Crystal	Space group	Case	Functional	Remark	Conduction-band effective mass [mₑ]	measured
Mn<sub>4</sub>Si<sub>7</sub>	P-4c2	ε_[001] = -0.8%, uniaxial	LAK	-	1.82	-
PbRb<sub>2</sub>F<sub>2</sub>I<sub>4</sub>	I4/mmm	-	DFT-LDA	-	0.39	-
hexagonal diamond silicon	P6<sub>3</sub>/mmc	[11-20]–[0001] shear strain: +1.5%	GFN1-xTB (tight binding)	doubtful	0.34	unstrained Si (phase not stated): electron mass 0.19 m_e (smallest effective mass)
C<sub>5</sub>F<sub>2</sub>BrI<sub>2</sub>N	P2<sub>1</sub>/c	-	HSE06+D3(BJ)	-	2.01	-
Y3AlO6	R3	at 6 GPa	AM05	-	0.64	-
C<sub>4</sub>H<sub>12</sub>Cl<sub>2</sub>PtS<sub>2</sub>	P2<sub>1</sub>/c	at 1.5 gigapascals	r2SCAN+D3(BJ)	doubtful	1.60	-
Al<sub>7</sub>GaP<sub>2</sub>As<sub>6</sub>	Pm	-	HLE17	-	0.19	-
Mg<sub>5</sub>CaAs<sub>4</sub>	P-3m1	-1% biaxial strain parallel to (0001)	HSE06 hybrid DFT	-	0.33	-
Nb<sub>2</sub>SrBa<sub>3</sub>O<sub>9</sub>	P-3m1	[0001]–[11-20] shear strain: +6.75%	MGGAC	doubtful	0.90	-
AlCaCl<sub>5</sub>	C2/c	-	HSE06 hybrid DFT	-	0.67	-
KAuCdTe2	P2/c	-	DFT (PBEsol)	-	0.34	-
hexagonal gallium phosphide	-	[1-100]–[11-20] shear strain: +1.12%	SCAN	doubtful	0.19	GaP (F-43m): electron mass 0.25 m_e (n-type, cyclotron mass, B along [100], pulsed-field cyclotron resonance)
MoCs<sub>3</sub>O<sub>3</sub>H<sub>3</sub>	R3	-	r2SCAN meta-GGA	-	1.17	-
Mg4STe3	R3m	-	rMS-RPBEl	-	0.26	-
Ga<sub>2</sub>B<sub>3</sub>N<sub>5</sub>	Cm	-1.5% biaxial strain parallel to (010)	DFT (PBEsol)	-	0.43	-
Sn<sub>4</sub>HfS<sub>8</sub>Se<sub>2</sub>	P3m1	-	mBEEF	-	0.56	-